2H-AlN, Ti incorporated on the Al sublattice, q = +1 | r2SCAN (remark: such values missed their lab check) | initial-state N 1s binding-energy shift from the perfect crystal (mean over 3 atoms 1.9 Å from the defect's centre, the lower in value of 2 sorts there): 1.06 eV | initial-state N 1s binding-energy shift from the perfect crystal (one atom 1.9 Å from the defect's centre, the higher in value of 2 sorts there): 1.14 eV | initial-state N 1s binding-energy shift from the perfect crystal (one atom 3.0 Å from the defect's centre): 0.66 eV